First-principles data

Within r2SCAN+rVV10, the reaction S-S + H2O → S-OH + H-S of one molecule with one S-S bond in amorphous GeS2 (at one 2.05 Å bond picked as typical, with the attacked S bonded to 1 S and 1 Ge, and the leaving S to 1 S and 1 Ge at an angle of 101° to the bond, with the molecule beside it, before it reacts) (remark: a learned potential made the glass) is found to have a S–S distance between the attacked center and the leaving atom of 2.06 Å, a S(attacked)–O(molecule) distance of 2.93 Å, a separation between the incoming molecule's O and the transferred H of 0.97 Å and a distance of the transferred hydrogen atom from the leaving sulfur atom of 2.95 Å.